Calculated properties

CF adsorbed on a free monolayer of MoS2 (coverage 0.72 per nm², intact) was studied in r²SCAN+rVV10, where its shortest bond from adsorbate C to surface S equals 1.85 Å and its largest change in C-F bond length on adsorption equals 0.051 Å.